Computed values

## 4H-SiC (space group P63mc), B on C's site next to interstitial C, 4H polytype, charge 0, spin 1/2, on the quasi-cubic site of C, about Cs symmetry, nucleus: Si with 4 C at 1.91 to 1.94 Å, 2.49 Å from the atom with the most spin
r²SCAN on HSE06 geometries results
remark: this charge is never the stable one; the isotropic part lacks core polarization
isotropic HFCC of ²⁹Si: 6.81 MHz
anisotropic HF interaction constant b for ²⁹Si (defined by A∥ = a + 2b): -3.03 MHz

## diamond cubic Si (space group Fd-3m), interstitial Cr, charge +1, spin 5/2, about Td symmetry, nucleus: Si with 4 Si at 2.33 to 2.42 Å and 1 Cr at 2.47 Å, 2.47 Å from the atom with the most spin, mean of 4 alike
HSE results
remark: the isotropic part lacks core polarization
isotropic HFCC of ²⁹Si: 8.13 MHz
anisotropic HF interaction constant b for ²⁹Si (defined by A∥ = a + 2b): 0.69 MHz

## beta-Si3N4 (space group P63/m), Mn on Si's site, charge 0, spin 3/2, about Cs symmetry, nucleus: Si with 4 N at 1.69 to 1.74 Å, 2.97 Å from the atom with the most spin, mean of 2 alike
r²SCAN on HSE06 geometries results
remark: the isotropic part lacks core polarization
isotropic HFCC of ²⁹Si: -7.91 MHz
anisotropic HF interaction constant b for ²⁹Si (defined by A∥ = a + 2b): -0.74 MHz

## alpha-quartz SiO2 (space group P3221), N on O's site next to interstitial H, charge -1, spin 1/2, about C1 symmetry, nucleus: Si with 4 O at 1.59 to 1.62 Å, 3.85 Å from the atom with the most spin
r²SCAN on HSE06 geometries results
remark: this charge is never the stable one; the isotropic part lacks core polarization
isotropic HFCC of ²⁹Si: -56.1 MHz
anisotropic HF interaction constant b for ²⁹Si (defined by A∥ = a + 2b): -2.12 MHz